* corundum-type In2O3 (R-3c), (0001) surface, 12.3 Å film: CHGNet 0.3.0 (machine-learned potential) E$_{surf}$ 0.75 J/m^2
* ordered GeS$_{0.5}$Te$_{0.25}$Se$_{0.25}$ (Cm, no. 8): PBE0@PBE calculated bandgap energy 1.89 eV
* As2 Ti1 (Pnnm, no. 58): r²SCAN density of electronic states g(E) within roughly 0.4 eV on either side of the Fermi level 0.259 states/eV per atom
* ordered In$_{0.5}$Ga$_{0.5}$Bi (P3m1, no. 156), (11$\bar{2}$0) slab, film thickness 7.0 Å: PBE+D3 electron affinity (EA) 4.12 eV
* ordered Hf$_{0.5}$Zr$_{0.5}$O$_{2}$ (I4$_{1}$/a, no. 88): PW91 calculated bandgap energy 4.31 eV
* ordered PbS$_{0.5}$Se$_{0.5}$ (R$\bar{3}$m, no. 166): GGA-PBEsol lattice parameter a 4.251 angstrom, length of lattice vector c 20.87 angstrom
* ordered AuBr$_{0.5}$I$_{0.5}$ (Amm2, no. 38), substitutional Te on the Br site, substitution level 1/8: vdW-DF-C09 (remark: doubtful: it includes the strain energy of another functional's geometry) energy of substitution 1.02 eV
* Hg3 S2 Te1 (P3m1, no. 156), (11$\bar{2}$0) slab, film thickness 6.6 Å: GGA-PBE electron affinity (EA) 4.59 eV
* wurtzite InN (P63mc), (11-20) surface, 5.4 Å film: B3LYP electron affinity (EA) 4.48 eV; vs observed: InN (P63mc): electron affinity = 5.8 eV
* ordered In$_{0.125}$Ga$_{0.5}$Al$_{0.375}$Sb$_{0.5}$As$_{0.5}$ (Pm, no. 6): PET-OMat-S (machine-learned potential) bulk modulus B$_{0}$ 51 GPa
* Ge1 O7 Sc2 Si1 (Cm, no. 8): LAK (remark: doubtful: it includes the strain energy of another functional's geometry) enthalpy of formation -3.15 eV atom⁻¹
* Co2 Rh1 (P$\bar{3}$m1, no. 164), (11$\bar{2}$0) slab, film thickness 6.5 Å: GGA-PBE density of electronic states g(E) within roughly 0.2 eV on either side of the Fermi level 1.316 states/eV per atom, spin polarisation of the electronic states near the Fermi level -47.66 %, maximum site-projected spin moment 1.930 Bohr magnetons
* 1T-HfSe2 (P-3m1): PBE+D3(BJ) V/N 24.2 A^3/atom
* Al6 As1 P3 Sb2 (C2, no. 5): GGA-PBE (remark: doubtful) ε(0) 11.9
* marcasite-type NiSb$_{2}$, (010) slab, film thickness 15.7 Å: GGA-PBEsol electron work function 4.51 eV
* Au1 Cd1 Li2 (Fm$\bar{3}$m, no. 225), neutral vacancy on the Cd sublattice, pure-element reservoirs, 32-atom supercell: GGA-PBEsol defect formation energy 0.67 eV
* Cu1 In1 Ni1 (P3m1, no. 156): GGA-PBE density of electronic states g(E) within roughly 0.2 eV on either side of the Fermi level 0.457 states/eV per atom
* ordered ZnS$_{0.8}$Se$_{0.2}$ (Imm2, no. 44): PET-MAD-S 1.6 (machine-learned potential) V/N 20.2 A^3/atom
* Nb1 O4 Y1 (P2/c, no. 13), neutral interstitial H atom, simulation box of 24 atoms: GGA-PBEsol total magnetic moment per cell 1 Bohr magnetons
* Al2 Ga1 Nb12 Sn1 (Fm$\bar{3}$, no. 202): r²SCAN density of electronic states g(E) within roughly 0.4 eV on either side of the Fermi level 1.167 states/eV per atom, ΔE$_{mix}$ vs. Pm$\bar{3}$ Nb$_{6}$AlGa and Pm$\bar{3}$ Nb$_{6}$AlSn 0.195 meV atom⁻¹
* ordered TiSi$_{0.5}$Ge$_{0.5}$ (Pmmm, no. 47), neutral vacancy on the Ge sublattice, pure-element reservoirs, 32-atom supercell: PET-MAD-S 1.6 (machine-learned potential) defect formation energy 1.68 eV
* Br2 Pb1 (P6$_{3}$mc, no. 186), sheet, 2 layers thick: HSE06@PBE electron affinity (EA) 4.01 eV
* Ca4 O1 P1 Sb1 (I4mm, no. 107): MACE-MPA-0 (machine-learned potential) (remark: without LO-TO splitting) top zone-centre optical mode 375 cm^-1
* Ag2LiCl2Br (P3m1), (11-20) surface, 3.8 Å film: GGA-PBEsol calculated minimum direct band gap 2.603 eV
* ordered Cd$_{0.5}$Zn$_{0.5}$O (R3m, no. 160), (11$\bar{2}$0) slab, film thickness 3.4 Å: r²SCAN electron affinity (EA) 3.71 eV
* Ni1 Se2 (Pa$\bar{3}$, no. 205), substitutional P on the Se site, substitution level 1/16: GGA-PBEsol energy of substitution -0.02 eV
* Ge3C (P-4m2), (100) surface, 12.7 Å film: GGA-PBEsol density of electronic states g(E) within roughly 0.2 eV on either side of the Fermi level 0.159 states/eV per atom
* simple cubic Ge, neutral vacancy, pure-element reservoirs, 32-atom supercell: GFN1-xTB (tight binding) defect formation energy -0.07 eV; vs observed: Ge (diamond cubic, Fd-3m): vacancy formation energy = 2 eV (approximate, charged vacancies, quenching)
* As2 Ga2 In1 P1 (Imm2, no. 44), (100) slab, film thickness 4.0 Å: GGA-PBEsol E$_{surf}$ 0.54 J/m^2
* rutile TiO$_{2}$ (P4$_{2}$/mnm, no. 136), (001) slab, film thickness 7.4 Å: GGA-PBE calculated minimum direct band gap 1.683 eV; vs observed: bulk TiO2 (rutile, P42/mnm): smallest direct gap = 3.2 eV
* B2 CoFe (Pm-3m): GGA-PBEsol (remark: doubtful: it includes the strain energy of another functional's geometry) enthalpy of formation -0.01 eV atom⁻¹
* In1 K1 S2 (R$\bar{3}$m, no. 166), neutral vacancy on the K sublattice, pure-element reservoirs, 28-atom supercell: r²SCAN (remark: doubtful: it includes the strain energy of another functional's geometry) defect formation energy 3.61 eV